Crystal & System & Functional & Remark & Result \\
\hline
one H2 molecule on free-standing pristine monolayer h-BN & in its physisorption well & HSE06-D3(BJ) on r²SCAN+rVV10 geometries & - & calculated band gap at Γ for a periodic sheet of 72 atoms 5.67 eV \\
pristine Ru(0001) & reaction SiMe2(NMe2)2 → C6H17N2Si* + H* (by C-H scission; SiMe2(NMe2)2 = bis(dimethylamino)dimethylsilane), slab cell with a surface area of 1.01 nm² & RPBE//r²SCAN+rVV10 & not checked against measurements & ΔE$_r$ for forming the adsorbed products from the non-interacting reactants, with the surface annealed 0.52 eV \\